cubic ZrAgZn₂ [Fm-3m] by rSCAN → V/N 16.6 Å3/atom
trigonal VCrN [P-31m] by SevenNet-l3i5 (machine-learned potential) → V/N 10.1 Å3/atom
trigonal Ca₂TeF₂ [P-3m1], under biaxial strain of -0.5% in the (11-20) plane by r2SCAN+SOC → V/N 20.8 Å3/atom
monoclinic Sb₇PS₁₂ [Pm] by r2SCAN+D3(BJ) → V/N 24.0 Å3/atom